{"formula": "AlB6N7", "sg": "R3", "xc": "hybrid DFT (HSE06)", "V/N [Å³/atom]": 9.6}
{"formula": "La2Pt3ZnSb4 (lanthanum platinum zinc antimonide)", "sg": "P-4m2", "xc": "DFT (PBEsol)", "V/N [Å³/atom]": 22.6}